DFT (PBEsol) predicts that Hf diffusion along the coincidence interface of Ru(0001) with Ti-terminated TiN(111) (matched at 16:13 surface cells, rotated by 13.9°, TiN strained by 0.3% and 0.3%) (remark: the same calculation in r2SCAN missed its lab check; an idealized interface) has an energy barrier for migration along [2-1-10] of the pair formed by Hf on a Ru site and a Ru vacancy of 2.72 eV and an energy barrier for migration along [01-10] of the pair formed by Hf on a Ru site and a Ru vacancy of 2.72 eV.